Calculated properties

compound; case; functional; remark; result
unsupported monoclinic θ-Al2O3(001) film (C2/m, 6 cation layers); indexed on a 11.8 × 2.9 × 5.6 Å cell, 2×1 cell, with 1 × (3 O replaced by 2 N) on each face per 34 Å² cell; LDA on r2SCAN+rVV10 geometries; not checked against measurements; energy change from the bare film (per 3 O replaced by 2 N, taking up NH3 and giving off H2O, negative if favorable) 5.303 eV
vacuum-separated ZrO2 (100) slab containing 6 cation planes and constructed from the non-centrosymmetric orthorhombic structure (space group Pca2_1); polar axis c, with 2 HCl taken up on each face per 26 Å² cell; HSE06 on r2SCAN+rVV10 geometries; "not checked against measurements; the bare film is only metastable"; energy change from the bare film (per HCl taken up, negative if favorable) -1.114 eV
vacuum-separated Hf0.5Zr0.5O2 (101) slab containing 4 cation planes and constructed from the non-centrosymmetric orthorhombic structure (space group Pca2_1); polar axis c, Hf and Zr in alternate planes, with 1 × (OH⁻ added on the positive face and H⁺ added on the negative face) per 37 Å² cell; one-shot HSE06 on r2SCAN+rVV10 orbitals and geometries; "not checked against measurements; the bare film is only metastable"; energy change from the bare film (per pair of charges put on the faces, taking up H2O, negative if favorable) -2.473 eV
unsupported w-ZnO(0001) film (P6_3mc, 6 cation layers); 2×2 cell, with 3 × (F⁻ added on the positive face and H⁺ added on the negative face) per 36 Å² cell; LDA on r2SCAN+rVV10 geometries; "not checked against measurements; unsure, as the film's gap is nearly or fully closed in r2SCAN+rVV10; includes the effect of the field from its faces' net charge; the bare film is only metastable"; energy change from the bare film (per pair of charges put on the faces, taking up HF, negative if favorable) -1.594 eV
unsupported 5-cation-layer HfO2 (101) slab cleaved from the tetragonal P42/nmc phase; indexed on a 3.6 × 3.6 × 5.2 Å cell, with 4 H2O taken up on each face per 45 Å² cell; PBEsol on r2SCAN+rVV10 geometries; "the same calculation in r2SCAN+rVV10 missed its lab check; the bare film is only metastable; it may have no barrier to the lower form; only metastable"; energy change from the bare film (per H2O taken up, negative if favorable) -1.192 eV
unsupported w-AlN(0001) film (P6_3mc, 6 cation layers); 2×2 cell, with 4 × (OH⁻ added on the positive face and H⁺ added on the negative face) per 33 Å² cell; LDA on r2SCAN+rVV10 geometries; "not checked against measurements; unsure, as the film's gap is nearly or fully closed in r2SCAN+rVV10; includes the effect of the field from its faces' net charge; the bare film is only metastable"; energy change from the bare film (per pair of charges put on the faces, taking up H2O, negative if favorable) -4.356 eV
unsupported (10-10)-oriented slab of 4 cation layers from the P-3m1 hexagonal polymorph of La2O3; indexed on a 3.9 × 3.9 × 6.1 Å cell, 2×1 cell, with 2 H2O taken up on each face per 48 Å² cell; HSE06 on r2SCAN+rVV10 geometries; "the same calculation in r2SCAN+rVV10 missed its lab check; the bare film is only metastable"; energy change from the bare film (per H2O taken up, negative if favorable) -2.079 eV